crystal  symmetry  system  method  result
chalcopyrite CuTlSe2  -  (110) face, 8.3 Å film  HSE06 hybrid DFT  calculated smallest direct gap 0.760 eV
Li2PdO2  Immm, No. 71  -  r2SCAN0  calculated widest gap near the Fermi level 4.169 eV; calculated gap between filled and empty levels 4.169 eV